| Crystal | Symmetry | Case | Method | Remark | Result |
|---|---|---|---|---|---|
| Al2MgO4 spinel | Fd-3m, cubic | point defect As_i | DD-RSH-CAM | the guest may have taken a host atom's site | nearest-neighbour As–Al distance, charge state -3 2.29 Å |
| the aqueous cleavage of the Si-F bond of Si(OSiH3)3-F (a cluster model of fluorinated SiO2) by water | - | 3 further explicit waters, in pure water, associative path | DLPNO-CCSD(T)/CBS//B3LYP-D4 plus ωB97M-V/SMD solvation | this method missed its lab check; in ωB97M-V/SMD it lies below a neighboring minimum, so is no barrier from that side | free energy of the H-transfer transition state TS3 relative to the isolated reactants at 25 °C 71.1 kJ/mol |